Crystal & Symmetry & Theory & Mean atomic volume [Å3/atom] \\
\hline
KIrTe2 & C2/m & DFT (r2SCAN) & 28.2 \\